DFT results

Cu_Al at the Σ5(210)[001] STGB in NiAl (CsCl structure), segregant areal density 1.36 nm^-2 | r2SCAN (remark: not checked against measurements) | segregation energy from the same sort of site in bulk NiAl (negative if bound) (most stable site): -0.13 eV